Computed values

Calculations on Zr$_2$CrNiIr$_2$Al$_2$ in P$\bar{4}$m2, no. 115 with r2SCAN yield an Ir–Al nearest-neighbor distance of 2.70 Å, a Ni–Al nearest-neighbor distance of 2.70 Å, a Zr–Ir nearest-neighbor distance of 2.71 Å, a Zr–Ni nearest-neighbor distance of 2.71 Å and a Zr–Cr nearest-neighbor distance of 2.75 Å. Calculations on ScGaAl in P$\bar{6}$m2, no. 187 with r2SCAN yield a Ga–Al nearest-neighbor distance of 2.51 Å and a Sc–Al nearest-neighbor distance of 2.99 Å. Calculations on RaPbSe2 in Pmm2 with r2SCAN+rVV10 yield a Pb–Se nearest-neighbor distance of 2.92 Å and a Ra–Se nearest-neighbor distance of 3.26 Å. Calculations on Y$_2$Mn$_5$Co$_{12}$ in R$\bar{3}$m, no. 166 with r2SCAN yield a Co–Co nearest-neighbor distance of 2.40 Å, a Mn–Co nearest-neighbor distance of 2.42 Å, a Mn–Mn nearest-neighbor distance of 2.48 Å and an Y–Mn nearest-neighbor distance of 3.00 Å. With r2SCAN+U+rVV10, we obtain for FrW$_3$Cl$_9$ in P$\bar{3}$, no. 147 a W–Cl nearest-neighbor distance of 2.41 Å and a Fr–Cl nearest-neighbor distance of 3.55 Å. Calculations on Sr$_3$Cu$_4$Al$_4$ in I$\bar{4}$3m, no. 217 with r2SCAN yield a Cu–Al nearest-neighbor distance of 2.47 Å and a Sr–Cu nearest-neighbor distance of 3.20 Å. Calculations on SrPdAg in Cmcm with r2SCAN yield a Pd–Ag nearest-neighbor distance of 2.82 Å and a Sr–Pd nearest-neighbor distance of 3.00 Å. With r2SCAN, we obtain for MnGa in C2/m, no. 12 a Mn–Ga nearest-neighbor distance of 2.62 Å. Calculations on Y$_8$C$_3$Te$_2$ in P$\bar{1}$, no. 2 with r2SCAN yield an Y–C nearest-neighbor distance of 2.44 Å and an Y–Te nearest-neighbor distance of 3.01 Å. With r2SCAN+rVV10, we obtain for La4PtTe2Se in P2/m a La–Pt nearest-neighbor distance of 2.93 Å, a La–Se nearest-neighbor distance of 3.04 Å and a La–Te nearest-neighbor distance of 3.21 Å. Calculations on La2Pd5Sn2 in P4/mmm with r2SCAN yield a Pd–Sn nearest-neighbor distance of 2.61 Å, a La–Pd nearest-neighbor distance of 2.96 Å and a Pd–Pd nearest-neighbor distance of 2.96 Å. Calculations on K2Li2GeO4 in P-1 with r2SCAN yield a Ge–O nearest-neighbor distance of 1.73 Å, a Li–O nearest-neighbor distance of 1.85 Å and a K–O nearest-neighbor distance of 2.63 Å. With r2SCAN, we obtain for YPdIn in P$\bar{6}$2m, no. 189 a Pd–In nearest-neighbor distance of 2.76 Å and an Y–Pd nearest-neighbor distance of 3.01 Å. Calculations on Sr2NiRh in R3m with r2SCAN+rVV10 yield a Ni–Rh nearest-neighbor distance of 2.41 Å, a Sr–Ni nearest-neighbor distance of 3.11 Å and a Sr–Rh nearest-neighbor distance of 3.11 Å. With r2SCAN+rVV10, we obtain for Y$_8$Bi$_3$SbTe$_4$ in R$\bar{3}$m, no. 166 an Y–Sb nearest-neighbor distance of 3.05 Å, an Y–Bi nearest-neighbor distance of 3.09 Å and an Y–Te nearest-neighbor distance of 3.11 Å. With r2SCAN, we obtain for LaNi$_3$Ga$_2$ in P6/mmm, no. 191 a Ni–Ga nearest-neighbor distance of 2.44 Å and a La–Ga nearest-neighbor distance of 3.08 Å.